When ordered Hf₀.₇₅Zr₀.₂₅O₂ (Amm2) is calculated with GLLB-SC (remark: doubtful: the result may have an error that comes from the set-up or the analysis), the theoretical energy band gap is 7.67 eV.

When Pt6TiSi2 (P-6) (-3% biaxial strain in the (0001) plane) is calculated with rSCAN, the electronic DOS in a window of about ±0.2 eV centered on the Fermi energy is 0.216 states/eV per atom, the total energy per atom referenced to zero strain is 17.65 meV per atom and the average in-plane stress (tensile positive) is -6.236 GPa.